Simulation summary

As4Se3S3 [Cm], temperature: 300, doping: 20 by a constant relaxation time in r²SCAN with spin-orbit coupling => thermopower at 300 K for electron doping of 10²⁰ cm⁻³ within the constant scattering time approximation -96 uV/K, Seebeck coefficient at 300 K and a hole concentration of 10²⁰ cm⁻³ in the constant relaxation time approximation 189 uV/K